Simulation summary

| Compound | Method | Remark | E_segr vs the same defect in bulk Al₃Sc (<0 = bound) [eV] |
|---|---|---|---|
| diffusion of the pair of substitutional Ru and a vacancy on Al sites along the Σ3 (112)[1-10] symmetric tilt grain boundary in L12 Al3Sc | GGA-PBEsol | not checked against measurements | -0.28 |